Simulation summary

compound	case	method	remark	O K-edge NEXAFS onset shift referenced to the same atom without the defect [eV]	O K-edge XAS spectral centroid relative to that of the same atom in the absence of the defect [eV]
InGaZnO₄ in the amorphous state	O atom (neighbours Ga at 1.97 Å (which has 4 O), Ga at 1.99 Å (4 O), Ga at 2.02 Å (4 O), Zn at 2.20 Å (5 O); 2.43 Å from the defect) at an O vacancy (charge +2; the missing O was bonded to 1 Ga and 2 Zn; nearest metals Zn at 1.9 Å, Ga at 2.1 Å, Zn at 2.6 Å, Zn at 2.8 Å and Zn at 3.3 Å)	r²SCAN with a full core hole	such values missed their lab check; a learned potential made the glass	0.31	-0.03